According to rev-vdW-DF2, the bilayer with ZrSe2 below and SnSSe above, AbC CaB stacking, SnSSe layered Se-Sn-S from the bottom (sites lettered from the bottom, anions in capitals, strained to a common lattice) (remark: not checked against measurements; sensitive to the choice of valence shells) has an energy relative to AbC AbC stacking of 87.30 meV per unit cell and an interlayer spacing between the facing atomic planes of 3.635 Å.

According to DFT-LDA, a parallel bilayer of CdI2-type CaBr2 in AbC CaB stacking (sites lettered from the bottom, anions in capitals) (remark: not checked against measurements) has an energy relative to AbC AbC stacking of 51.35 meV per unit cell and an interlayer spacing between the facing atomic planes of 3.715 Å.

At the DFT-LDA level, a parallel bilayer of CdI2-type PbCl2 midway between AbC AbC and AbC BcA stacking (sites lettered from the bottom, anions in capitals) (remark: not checked against measurements) shows an energy relative to AbC AbC stacking of 15.87 meV per unit cell and an interlayer spacing between the facing atomic planes of 2.762 Å.

According to r²SCAN+rVV10, a bilayer of PtSSe (Se-Pt-S from the bottom) on PtSSe (S-Pt-Se from the bottom) with its upper layer shifted 7/12 of the cell's long diagonal from AbC CaB stacking (sites lettered from the bottom, anions in capitals, AbC AbC is at 1/3) (remark: not checked against measurements) has an energy relative to AbC AbC stacking of 9.00 meV per unit cell and an interlayer spacing between the facing atomic planes of 3.258 Å.